* Hf2ZrTiO8 (space group R3m): PBE atomic volume 10.7 A^3/atom
* Hf2PtNiSi2 (space group P21/m), on the lattice of Ti2PtNiSi2: PBEsol D(E) averaged from about 0.4 eV below to about 0.4 eV above E_F 0.318 states/eV per atom
* Co3 Pt1 S2 Sn1 (space group R3̄m, no. 166), +0.8% [0001] uniaxial strain: PBEsol ⟨ε_⊥⟩ -0.247 %
* Ag1 Zr2 (space group I4/mmm, no. 139): r2SCAN ρ_calc 7.545 g cm⁻³, average distance from each atom to its closest neighbor 3.026 angstrom, unit-cell edge length a 3.255 angstrom, c-axis lattice parameter 12.06 angstrom, average distance from the Ag site to its 12 nearest neighbors 3.102 angstrom [measured: a = 3.246, c = 12.004 Å (MoSi2 type)]
* Ge1 O8 Si2 Ti1 (space group Immm, no. 71), (100) plane strained biaxially by +1%: r2SCAN longest O–neighbour distance in the first coordination sphere 1.983 angstrom, (100) out-of-plane strain -0.594 %
* Au1 Mg1 Pb1 Y1 (space group F4̄3m, no. 216): PBE atomic volume 23.6 A^3/atom
* Bi1 La2 O6 Ru1 (space group R3, no. 146), under an applied pressure of 7.5 GPa: PBE ρ_calc 8.102 g cm⁻³, average distance from each atom to its closest neighbor 2.135 angstrom, smallest first-neighbour distance of lanthanum 2.363 angstrom, longest La–neighbour distance in the first coordination sphere 2.590 angstrom
* C2 Fe1 Nb2 Ta1 (space group P6₃/mmc, no. 194): PBE largest local magnetic moment (spin contribution) 1.900 Bohr magnetons
* As2 Hg2 Sr1 (space group P3̄m1, no. 164): rSCAN D(E) averaged from about 0.2 eV below to about 0.2 eV above E_F 0.061 states/eV per atom
* Co5 Ni1 Pd1 (space group Cm, no. 8), (001) plane strained biaxially by +1%: PBE longest Pd–neighbour distance in the first coordination sphere 2.614 angstrom, (001) out-of-plane strain -1.097 %
* Ba2 O6 Sn1 Ti1 (space group Amm2, no. 38): PBEsol (remark: doubtful) hole effective mass (harmonic mean over directions) 1.071 m₀
* Si2 Ti1 Zr1 (space group P2/m, no. 10): optB86b-vdW atomic volume 16.2 A^3/atom
* Nb1 S2 Te2 W1 (space group P3m1, no. 156), -1% [11̄00] uniaxial strain: PBE+D3(BJ) D(E) averaged from about 0.2 eV below to about 0.2 eV above E_F 0.655 states/eV per atom, strain energy 0.990 meV/atom, axial stress under uniaxial loading (tensile positive) -1.474 GPa
* Co3 Ge4 Mo1 (space group R3, no. 146): MACE-MPA-0 (machine-learned potential) enthalpy of formation -0.15 eV per atom
* La1 O6 Pb1 V2 (space group Cmmm, no. 65): PBE+U unit-cell edge length a 7.999 angstrom, lattice parameter b 8.037 angstrom, c-axis lattice parameter 3.855 angstrom
* Ge1 Si1 (space group R3̄m, no. 166): AM05 G_H 56.10 GPa, isotropic Young's modulus in the Voigt–Reuss–Hill (VRH) scheme 136.4 GPa, elastic stiffness constant C11 162.4 GPa, elastic stiffness constant C12 43.54 GPa, elastic stiffness constant C13 34.31 GPa